Computed values

Formula; Symmetry; Case; Functional; Remark; Result
fluorinated monoclinic HfO2(-111), with 18.3 F per nm²; -; "O atom (bonded to H and C; donating an H bond to F) of intact adsorbed acetylacetone (enol), coverage 0.76 per nm²"; HSE06 ΔSCF on r2SCAN+rVV10 geometries; "its lab check passed, but had no case like this; the surface is metastable, as it has a lower form; a bond of the surface opens"; "O 1s XPS peak position on a binding-energy scale zeroed at the adsorbate-free surface's vacuum level and calibrated with one measured line 540.97 eV; O 1s CLS relative to the substrate component 3.02 eV"
free pair of neutral rubidium and indium atoms; -; lowest state found, impact parameter b = 0, vs. Ecm; scalar-relativistic CCSD(T); not checked against measurements; "minimum interatomic separation R_min in a collision at 1000 eV 0.683 Å; minimum interatomic separation R_min in a collision at 3000 eV 0.480 Å"
amorphous In-Ga-Zn oxide (In:Ga:Zn = 1:3:2); -; "O atom (bonded to 2 Ga and 1 Zn; 3.58 Å from the defect) at interstitial H (charge -1; as a hydroxyl; nearest metals Ga at 2.4 Å, Zn at 2.5 Å, Zn at 2.5 Å, Zn at 2.7 Å and Ga at 2.7 Å)"; DFT (r2SCAN); "such values missed their lab check; a learned potential made the glass; metals trap two of the electrons, and in HSE06 such forms are almost never as stable as charge +1; includes a lasting rearrangement of the glass"; "¹⁷O C_Q 5.01 MHz; ηQ 0.45"
second transition state in the aqueous cleavage of the In-O bond of In(OH)2(H2O)-OIn(OH)2(H2O) (a cluster model of In2O3) by NH2OH (by its O); -; "3 further explicit waters, etchant at 1 mol/L, a path on which the metal first binds the new group; at this point: H transfer"; B3LYP-D4/C-PCM; -; "In–O distance to the leaving group 2.175 Å; imaginary frequency (absolute value) 471 cm-1"
the reaction HCO* → CH* + O* on Mo(110) precovered with 10.7 O per nm²; -; 1.12 nm² cell; optB88-vdW//rev-vdW-DF2; "not checked against measurements; the layer has a lower arrangement that the search missed"; ΔrE for separately adsorbed species -1.35 eV
reaction 3/2 [NiCl2]2(g) + SiCl4(g) + 5 H2(g) → Ni3Si(s) + 10 HCl(g); -; -; optB88-vdW//rev-vdW-DF2; this method missed its lab check, putting depositions too far uphill; "electronic reaction energy ΔEr -0.72 eV; ΔG_rxn (200 °C, each gas at 1 bar) -2.06 eV; ΔG_rxn (300 °C, each gas at 1 bar) -2.34 eV; ΔG_rxn (400 °C, each gas at 1 bar) -2.62 eV"
the gas-phase dissociative electron attachment e⁻ + H2CS → CH2 + S⁻; -; -; r2SCAN-D4//ωB97X-D3(BJ); not checked against measurements; thermochemical threshold Eth(0 K) 3.20 eV
B₄Ir₃Sc; P6₃/m, No. 176; structure optimized with r2SCAN; r2SCAN + spin-orbit coupling + Boltzmann transport with a constant mean free path; the same calculation in r2SCAN missed its lab check; "ordinary Hall coefficient R0 at 295 K in a weak field parallel to a (negative for electron-like carriers) 26.2 ×10⁻¹⁰ m³/C; RH (ordinary, B → 0, B ∥ c, T = 295 K, negative if electron-like) 30.5 ×10⁻¹⁰ m³/C; ordinary Hall effect (OHE) coefficient averaged over orientations at 295 K (weak field, negative for electrons) 27.6 ×10⁻¹⁰ m³/C"
bare W(110) slab; -; "reaction HfCp(NMe2)3 → C11H22HfN3* + H* (by C-H scission; HfCp(NMe2)3 = (cyclopentadienyl)tris(dimethylamido)hafnium) at a full inhibitor layer of diethyl sulfide (bound by Et2S → C2H5S* + C2H5*; 2.7 per nm²), less one molecule per cell,, 1.48 nm² supercell"; rev-vdW-DF2//r2SCAN+rVV10; "not checked against measurements; the inhibitors move aside, over an unknown barrier"; reaction energy from the separated reactants to the adsorbed products -1.18 eV
alpha-aluminum oxide; -; C atom occupying an Al lattice site adjacent to an O monovacancy, charge 0, spin 1/2, about C1 symmetry, nucleus: Al with 5 O at 1.85 to 2.00 Å and 1 C at 2.23 Å, 2.23 Å from the atom with the most spin; hybrid DFT (HSE06); "this charge is never the stable one; the isotropic part lacks core polarization"; "principal ²⁷Al hyperfine coupling of smallest magnitude 68.3 MHz; ²⁷Al principal hyperfine constant Aii (middle in magnitude) 68.7 MHz; aluminum-27 A-tensor principal value with the largest magnitude 90.6 MHz"
the first transition state in the aqueous cleavage of the Si-O bond of Si(OH)3-OSiH3 (a cluster model of SiO2) by HF with H3PO4; -; "3 further explicit waters, etchant at 1 mol/L, its parts already together, associative path; at this point: Si-F forms"; B3LYP-D4/C-PCM; -; "Si–O distance to the leaving group 1.652 Å; imaginary frequency (absolute value) 161 cm-1; Si-F distance (forming bond) 2.176 Å; angle between the incoming and leaving groups at the reaction center 178 degrees"
zinc-blende SiGe; F-43m; interstitial Mn, an ordered alloy, in its lowest form at each charge; hybrid DFT (HSE06); not checked against measurements; "V_rel (q = +1, EF = VBM) 9.5 Å³; charge-state +1 relaxation volume, Fermi level pinned to the conduction band edge 6.7 Å³; formation energy shift per percent of tensile biaxial (001) strain, q = +1, at EF = EV -66 meV/%; lowest slope of formation energy vs. tensile strain among defect orientations, uniaxial stress along [110], charge +1, Fermi level at the valence band maximum -36 meV/%; maximum strain derivative of the defect formation energy over orientations, uniaxial tension along [110], charge state +1, Fermi level at the VBM -27 meV/%"
C replacing O, with added H, close to the interface of the a-SiO₂/a-InGaZnO₄ heterostructure, model no. 2; -; at a depth of 1.7 Å in amorphous SiO₂ from interface 1; HISS; "one site in one model; the passivant doesn't stay bonded at the defect; includes a wider rearrangement of the stack; an unsure charge correction; not checked against measurements"; Eb(H) at EF = EV of a-InGaZnO₄ (vs. free H atom, Eb > 0 means bound) 6.98 eV
SiC (silicon carbide); F-43m, No. 216; Ge_Si at the (110) APB, with an in-plane translation away from the ideal structure, q = 0; HSE06 on r2SCAN geometries; "not checked against measurements; the reference site may not be converged"; segregation energy at the site closest to the fault plane (negative = bound) -0.303 eV
gas-phase dissociative ionization e⁻ + BCl3(NMe3) → BCl2(NMe3) + Cl⁺ + 2 e⁻; -; -; ωB97M-V//ωB97X-D3(BJ); not checked against measurements; thermochemical threshold Eth(0 K) 18.06 eV
wurtzite beryllium oxide; -; Zn interstitial; DFT (r2SCAN); may be far off, from a poor partition; "net atomic charge of Zn from Bader analysis, defect charge state 0 0.18 e; net atomic charge of Zn from Bader analysis, defect charge state -2 0.05 e; net atomic charge of Zn from Bader analysis, defect charge state -3 -0.62 e; net atomic charge of Zn from Bader analysis, defect charge state -4 -0.62 e"
a-InGaZnO (In:Ga:Zn = 5:1:6); -; "O atom (neighbours Zn at 1.97 Å (which has 4 O), In at 2.08 Å (6 O), In at 2.08 Å (5 O); 2.38 Å from the defect) at interstitial H (charge 0; as H on metal; nearest metals Zn at 1.7 Å, Zn at 1.7 Å, In at 3.0 Å, Ga at 3.3 Å and Zn at 3.7 Å)"; LAK on r2SCAN geometries; "a learned potential made the glass; the structure isn't a minimum in HSE06; this form is never the stable one in HSE06"; "isotropic component of the ¹⁷O hyperfine tensor -44.7 MHz; ¹⁷O hyperfine principal value (smallest in magnitude) -24.9 MHz; ¹⁷O hyperfine tensor eigenvalue of second-largest magnitude -25.1 MHz; principal ¹⁷O HFCC (largest in magnitude) -84.1 MHz"
the aqueous oxidation of the Ge-Si bond of GeH(GeH3)(SiH3)-SiH3 (a cluster model of SiGe) by HO2⁻; -; 3 further explicit waters, etchant at 1 mol/L, multistep oxidation; r2SCAN-D4/SMD//B3LYP-D4; "this method missed its lab check; no saddle was found, so a constrained structure stands in for it"; Gibbs energy at 25 °C of the second transition state, where the germanium–silicon bond breaks, referenced to infinitely separated reactants 21.3 kJ mol⁻¹
α-quartz SiO2; P3221; interstitial Na, net spin 1 μB at charge 0 and 0 μB at charge -1, in a metastable form at charge 0; hybrid DFT (HSE06); "one charge is never the lowest (negative U); such energies were too low in their lab check"; "vertical emission energy for radiative electron capture at charge state 0 0.09 eV; vertical optical ionization energy, electron to the conduction band, initial charge state -1 5.17 eV; vertical emission energy for radiative hole capture at charge state -1 2.65 eV; optical ionization energy (vertical) for hole detrapping from charge 0 7.73 eV"
diamond cubic silicon; Fd-3m, No. 227; substitutional Pt adjacent to the Na interstitial, spin magnetic moments of 1 and 0 μB in charge states 0 and -1, respectively; hybrid DFT (HSE06); "the spin is unsure; such values missed their lab check"; emission linewidth at 0 K for hole capture by the -1 charge state 0.12 eV
SiO₂ on polar-face GaN; -; model's 2 Ga atoms bonded to three N and one H in the GaN in a stack; PBEsol on HSE06 geometries; "atoms' shifts narrowly missed their lab check; one small model of the interface"; "mean initial-state Ga 2p binding energy shift relative to the average in the GaN interior -0.53 eV; lowest initial-state contribution to the gallium 2p chemical shift from the mean peak position inside the GaN -0.60 eV; highest initial-state Ga 2p binding-energy shift ΔEB, measured from the mean peak position inside the GaN -0.46 eV"
a-InGaZnO (In:Ga:Zn = 10:1:1); -; "O atom (bonded to 4 In; 2.96 Å from the defect) at interstitial H (charge -1; as H on metal; nearest metals In at 1.8 Å, In at 2.1 Å, In at 2.8 Å, In at 2.8 Å and In at 2.8 Å)"; HSE06 on r2SCAN geometries; "such values missed their lab check; a learned potential made the glass; usually not the lowest form at this charge; the sign means little, as η is near 1"; ¹⁷O C_Q -1.86 MHz
Li2La2Ge3; Cmcm; r2SCAN structure, axes a < c < b; HSE06 + Boltzmann transport with a constant mean free path; "the same calculation in r2SCAN missed its lab check; a component's sign depends on the scattering that is assumed; so anisotropic that a polycrystal's value can lie far from the mean"; "ordinary Hall coefficient R0 at 295 K in a weak field parallel to a (negative for electron-like carriers) -18.4 ×10⁻¹⁰ m³/C; normal Hall coefficient at 295 K (low field along b, negative for n-type conduction) 6.54 ×10⁻¹⁰ m³/C; RH (ordinary, B → 0, B ∥ c, T = 295 K, negative if electron-like) 30.3 ×10⁻¹⁰ m³/C; ordinary Hall effect (OHE) coefficient averaged over orientations at 295 K (weak field, negative for electrons) 6.15 ×10⁻¹⁰ m³/C"
gaseous ReO3F⁺; -; doublet, cation of: fluorotrioxorhenium; ωB97X-D3(BJ); -; "ZPE correction 0.310 eV; min. harmonic vib. freq. 193 cm-1; ω_max (harmonic) 1134 cm-1"